Simulation summary

When cyclo[C(CH2)CHCHCHCH] on Ni-terminated δ-Ni2Si(100) (axes b < a < c) is calculated with rev-vdW-DF2, the nearest surface Ni distance from adsorbate C is 2.01 angstrom and the r_max(C–C), adsorbate-internal bonds is 1.47 angstrom.